DFT results

ωB97M-V/SMD//B3LYP-D4 run on OH⁻-mediated Si–N bond breaking in the Si(NH2)2(OH)-NH2 cluster model of silicon nitride in water, 3 further explicit waters, etchant at 1 mol/L, associative path (remark: this method missed its lab check) finished: electronic energy of the reactant complex relative to the separated reactants = -66.1 kJ/mol, electronic energy of the first transition state relative to the separated reactants (Si-O forms and H transfer) = -13.1 kJ/mol, electronic energy of the first intermediate relative to the separated reactants (adduct) = -53.9 kJ/mol, electronic energy of the second transition state relative to the separated reactants (H transfer) = -32.3 kJ/mol, electronic energy of the second intermediate relative to the separated reactants (adduct) = -64.1 kJ/mol, electronic energy of the third transition state relative to the separated reactants (Si-N breaks) = -58.8 kJ/mol
ωB97M-V/SMD//B3LYP-D4 run on H3O⁺-promoted hydrolysis of the Si–F bond of Si(OH)2F-F in aqueous acid, 3 further explicit waters, etchant at 1 mol/L, associative path (remark: this method missed its lab check; probably too high, as the hydronium must stay beside the bond) finished: electronic energy of the reactant complex relative to the separated reactants = -38.9 kJ/mol, electronic energy of the first transition state relative to the separated reactants (Si-O forms) = -13.2 kJ/mol, electronic energy of the first intermediate relative to the separated reactants (adduct) = -23.0 kJ/mol, electronic energy of the second transition state relative to the separated reactants (2 H transfers) = 15.0 kJ/mol, electronic energy of the second intermediate relative to the separated reactants (adduct) = -16.6 kJ/mol, electronic energy of the third transition state relative to the separated reactants (Si-F breaks and H transfer) = 19.5 kJ/mol
ωB97M-V/SMD//B3LYP-D4 run on the aqueous cleavage of the Hf-O bond of Hf(OH)3-OHf(OH)3 (a cluster model of HfO2) by F⁻, no further explicit waters, etchant at 1 mol/L, a path on which the metal first binds the new group (remark: this method missed its lab check; includes the metal's uptake of water; the metal may hold too few waters; with so few waters the separated reactants lie too high, so the etchant seems too reactive; forms with a further bridge, which can be much lower, were left out) finished: electronic energy of the reactant complex relative to the separated reactants = -71.1 kJ/mol, electronic energy of the first transition state relative to the separated reactants (Hf-F forms) = -65.8 kJ/mol, electronic energy of the first intermediate relative to the separated reactants (with the bond whole and a new group other than water on the metal) = -145.7 kJ/mol, electronic energy of the second transition state relative to the separated reactants (H transfer) = -27.2 kJ/mol, electronic energy of the second intermediate relative to the separated reactants (with the bond whole and a new group other than water on the metal) = -92.4 kJ/mol, electronic energy of the third transition state relative to the separated reactants (Hf-O breaks) = -41.1 kJ/mol
ωB97M-V/SMD//B3LYP-D4 run on Si–C bond-breaking reaction between H2O and the organosilicate low-k model compound SiF3-CH3 in the aqueous phase, 1 further explicit water, in pure water, associative path (remark: this method missed its lab check) finished: electronic energy of the reactant complex relative to the separated reactants = -11.1 kJ/mol, electronic energy of the first transition state relative to the separated reactants (2 Si-O bonds form) = 13.8 kJ/mol, electronic energy of the intermediate relative to the separated reactants (adduct) = 10.9 kJ/mol, electronic energy of the second transition state relative to the separated reactants (Si-C breaks and H transfer) = 134.9 kJ/mol, electronic energy of the product complex relative to the separated reactants = -94.6 kJ/mol